DFT results

The etch step HF(g) → F (on 1 Ti) + H (on 1 O) (HF splitting its H-F bond, starting over Ti and O) on bare anatase TiO2(101) (surface unit cell of 1.16 nm²) was studied in r²SCAN+rVV10, where its zero-point vibrational energy correction to the barrier from the adsorbed state equals -0.11 eV, its zero-point energy correction to the transition-state energy, relative to the separated reactants equals -0.03 eV, its ZPE contribution to the adsorption energy of the unreacted adsorbed state equals 0.07 eV and its ΔE_ZPE for the reaction, from isolated reactants to product equals 0.08 eV.

an unsupported 6-cation-layer Hf0.5Zr0.5O2 (110) slab cleaved from the tetragonal P42/nmc phase (indexed using lattice parameters 3.6, 3.6 and 5.2 Å, Hf planes alternating with Zr planes, 2 O-to-NH exchange(s) per 26 Å² on each of the two surfaces) was studied in one-shot HSE06 on r²SCAN+rVV10 orbitals and geometries (remark: this method missed its lab check; it may have no barrier to the lower form; sensitive to the arrangement of H; only metastable; the k-mesh can miss a band edge), where its ionization energy (IE) from the bulk VBM to the mean vacuum level of the two faces equals 6.78 eV.